First-principles data

Crystal, Symmetry, System, Method, Remark, top zone-centre optical mode [cm⁻¹]
Al4AsP3, P-43m, "+1.5% biaxial strain in the (111) plane, other dimensions held", GFN1-xTB (tight binding), without LO-TO splitting, 364